First-principles data

[r²SCAN+U] strontium magnesium tungstate [I4/m], ion: Fe3+, site: Mg: energy of Fe³⁺'s emission from r2SCAN+U = 1.13 eV